{"compound": "zinc-blende GaBi", "space_group": "F-43m", "system": "-2% biaxial strain in the (110) plane", "method": "RPBE", "mean atomic volume [Å³/atom]": 34.6}